Computed values

| Formula | System | Method | Remark | Result |
|---|---|---|---|---|
| anatase cell of 16 TiO2 units with 1 In and 1 Sb occupying Ti positions | lowest arrangement found, stress-free, space group P1, the ideal anatase cell's axes a ≤ b | r2SCAN+rVV10 | not checked against measurements; functionals disagree on whether it's polar; the cell is polar, so this may be a frozen ferroelectric's response; includes local shifts around the defects | ionic polarization from formal charges 1.3 μC/cm² |
| single Sn impurity on a subsurface Ni site 5.2 Å deep in ferromagnetic Ni(100) | - | r2SCAN+rVV10 on rescaled rev-vdW-DF2 geometries | the same calculation in rev-vdW-DF2 missed its lab check on pure metals | substitution energy (Sn taken from solid α-Sn, Ni returned to ferromagnetic solid Ni) 0.09 eV |